DFT results

According to r²SCAN, nitrogen incorporated on the oxygen sublattice paired with a missing oxygen atom (N_O–V_O) in monoclinic zirconium oxide has a metastable (4+/5+) level relative to the valence band maximum of 0.40 eV, a metastable (3+/4+) level relative to the valence band maximum of 0.75 eV, a metastable (2+/3+) level relative to the valence band maximum of 0.86 eV and a metastable (+/2+) level relative to the valence band maximum of 0.47 eV.
At the r²SCAN level, titanium incorporated on the hafnium sublattice paired with nitrogen at an interstitial site (Ti_Hf–N_i) in monoclinic hafnium dioxide in No. 14 (remark: Ti_Hf–N_i can rearrange into a lower defect) shows a metastable (3+/4+) level relative to the valence band maximum of -0.51 eV, a metastable (0/+) level relative to the valence band maximum of 1.95 eV, a metastable (-/0) level relative to the valence band maximum of 1.79 eV and a metastable (2-/-) level relative to the valence band maximum of 3.39 eV.